Simulation summary

crystal & symmetry & case & functional & bulk modulus B$_0$ [GPa] \\
\hline
trigonal Ce$_2$S$_2$Te & P$\bar{3}$m1, #164 & - & SevenNet-0 (machine-learned potential) & 49 \\
monoclinic MoW$_2$Ta & C2/m, #12 & C2/m order with 67% unlike pairs & PET-OMat-S (machine-learned potential) & 258 \\